Computed values

Formula	System	Functional	Remark	Diffusion activation energy E_D [eV]
one boron atom introduced into the amorphous Ti37Al27C36 structure	in one cell, at the highest saddle of the easiest endless path, with nearby atoms Al 2.01, Al 2.03, Al 2.20, Al 2.29, Ti 2.29 Å away, without zero-point energy	r²SCAN	not checked against measurements; a most stable site has a host atom moved to another place, and a lower one may have been missed; for H in metallic glasses such barriers are mostly above the measured ones; a learned potential made the glass	2.73
one bromine atom introduced into the amorphous Ti37Al27C36 structure	in one cell, at the highest saddle of the easiest endless path, with nearby atoms Al 2.44, Al 2.53, Ti 2.55, Ti 2.56, Ti 2.86, Ti 3.25 Å away, without zero-point energy	RPBE on rescaled r2SCAN geometries	not checked against measurements; a site's energy may be too low, if the glass itself settled; a most stable site has a host atom moved to another place, and a lower one may have been missed; the chain of hops may not join up in DFT; for H in metallic glasses such barriers are mostly above the measured ones; a learned potential made the glass	2.25
one nitrogen atom introduced into the amorphous W64B20N16 structure	single cell, highest saddle of the easiest percolating path, neighbours B 1.41, W 2.02, W 2.06 Å, no ZPE	PBEsol on rescaled r2SCAN geometries	not checked against measurements; a site's energy may be too low, if the glass itself settled; a most stable site has a host atom moved to another place, and a lower one may have been missed; exchange with the host's own atoms wasn't searched, and may be easier; for H in metallic glasses such barriers are mostly above the measured ones; a learned potential made the glass	2.96
an extra O atom in amorphous Ni50Zr50	in one cell, at the highest saddle of the easiest endless path, with nearby atoms Ni 1.99, Zr 2.08, Zr 2.21, Zr 2.46, Zr 2.50 Å away, without zero-point energy	r²SCAN	not checked against measurements; a site's energy may be too low, if the glass itself settled; a most stable site has a host atom moved to another place, and a lower one may have been missed; for H in metallic glasses such barriers are mostly above the measured ones; a learned potential made the glass	1.72
an extra F atom in amorphous Ru72B28	in one cell, at the highest saddle of the easiest endless path, with nearby atoms Ru 2.05, B 2.18, Ru 2.23, Ru 2.26, Ru 2.27, Ru 2.48 Å away, without zero-point energy	RPBE on rescaled r2SCAN geometries	not checked against measurements; a site's energy may be too low, if the glass itself settled; a most stable site has a host atom moved to another place, and a lower one may have been missed; for H in metallic glasses such barriers are mostly above the measured ones; a learned potential made the glass	2.22
one nitrogen atom introduced into the amorphous W4N structure	one simulation cell, highest-energy saddle on the lowest-barrier system-spanning path, near neighbours W 1.91, 1.96, 2.03, 2.17 Å, without ZPE	RPBE on rescaled r2SCAN geometries	not checked against measurements; the glass itself settled at a site, which makes this unsure; the glass itself settled at a saddle, which makes this unsure; exchange with the host's own atoms wasn't searched, and may be easier; for H in metallic glasses such barriers are mostly above the measured ones; a learned potential made the glass	2.19
one argon atom introduced into the amorphous Ti35Al15N50 structure	in one cell, at the highest saddle of the easiest endless path, with nearby atoms Ti 2.20, Al 2.32, Ti 2.33, N 2.41 Å away, without zero-point energy	RPBE on rescaled r2SCAN geometries	not checked against measurements; a most stable site has a host atom moved to another place, and a lower one may have been missed; for H in metallic glasses such barriers are mostly above the measured ones; a learned potential made the glass	3.76
one helium atom introduced into the amorphous WSi2 structure	single cell, highest saddle of the easiest percolating path, neighbours W 2.05, Si 2.21, Si 2.36 Å, no ZPE	r²SCAN	not checked against measurements; a most stable site has a host atom moved to another place, and a lower one may have been missed; for H in metallic glasses such barriers are mostly above the measured ones; a learned potential made the glass	2.65
one fluorine atom introduced into the amorphous Ti35Si22N43 structure	one cell, migration-limiting saddle on the easiest endless route, neighbours Ti 1.99 Å, Ti 2.00 Å, Si 2.40 Å, zero-point energy not included	r²SCAN	not checked against measurements; a site's energy may be too low, if the glass itself settled; a most stable site has a host atom moved to another place, and a lower one may have been missed; for H in metallic glasses such barriers are mostly above the measured ones; a learned potential made the glass	2.67
one oxygen atom introduced into the amorphous Ta50N32O18 structure	mean across simulation boxes, uncorrected for zero-point motion	PBEsol on rescaled r2SCAN geometries	not checked against measurements; the glass itself settled at a site, which makes this unsure; a most stable site has a host atom moved to another place, and a lower one may have been missed; the chain of hops may not join up in DFT; exchange with the host's own atoms wasn't searched, and may be easier; for H in metallic glasses such barriers are mostly above the measured ones; a learned potential made the glass	2.60
an extra O atom in amorphous Ti42Si8N50	mean over cells, without zero-point energy	r²SCAN	not checked against measurements; the glass itself settled at a site, which makes this unsure; a saddle's energy may be too low, if the glass itself settled; a most stable site has a host atom moved to another place, and a lower one may have been missed; for H in metallic glasses such barriers are mostly above the measured ones; a learned potential made the glass	3.18
one nitrogen atom introduced into the amorphous Ti37Al27C36 structure	in one cell, at the highest saddle of the easiest endless path, with nearby atoms Al 1.81, Al 1.85, Al 1.93, Ti 2.41 Å away, without zero-point energy	PBEsol on rescaled r2SCAN geometries	not checked against measurements; a most stable site has a host atom moved to another place, and a lower one may have been missed; for H in metallic glasses such barriers are mostly above the measured ones; a learned potential made the glass	1.68